Calculated properties

1. single Sn adatom at an A step (with a square microfacet) of Ir(111): RPBE (remark: the same calculation in r2SCAN+rVV10 missed its lab check on metal adatoms) E_ads at the step foot (vs. free atom, negative = bound) -5.054 eV
2. single Ti adatom at an A step (with a square microfacet) of Rh(111): r2SCAN+rVV10 (remark: this method missed its lab check on metal adatoms; the slab's magnetism may be an artefact) E_ads at the step foot (vs. free atom, negative = bound) -7.132 eV